First-principles data

We ran EAM (force field) on W3Ta5 (Im-3m) and found that its atomic volume is 17.0 A^3/atom.

When C10H10Br4N2Zn (P21/c) is calculated with HSE06+D3(BJ), the calculated minimum vertical band gap is 2.861 eV.

When NiPdFe (Amm2) is calculated with rMS-RPBEl, the near-Fermi-level density of states (DOS, window half-width ≈ 0.2 eV) is 0.673 states/eV per atom, the spin polarization near E_F is -58.51 % and the largest atomic spin magnetic moment is 3.071 Bohr magnetons.

We ran HISS on AlTi3Mn2S8 (R-3m) (remark: doubtful) and found that its calculated energy band gap is 2.16 eV.

We ran r²SCAN+D3(BJ) on Pt3Ti2S4Se6 (P3m1) (at 8 GPa) and found that its near-Fermi-level density of states (DOS, window half-width ≈ 0.4 eV) is 0.327 states/eV per atom.

When bismuth monosulfide (C2/m) is calculated with rVV10, the volumetric mass density is 7.038 g/cc, the mean NN distance is 2.792 Å, the cell parameter a is 14.57 Å, the b-axis length is 4.005 Å, the lattice parameter c is 4.021 Å and the β (conventional cell) is 104.2 deg. Experiment gives BiS (phase not stated) a density of 7.7 g/cm³.

We ran DD-r²SCANH on GaLiK2F6 (Fm-3m) and found that its calculated energy band gap is 12.66 eV.

When Sn4AlCu3La2 (P-4m2) is calculated with PET-OMAD-S (machine-learned potential), the lowest zone-center optical phonon frequency (negative if imaginary) is -51.02 cm⁻¹.